Computed values

When Sc₄Ag₂ZnGa (space group No. 166) is calculated with PBEsol, the atomic volume is 18.8 Å^3/atom.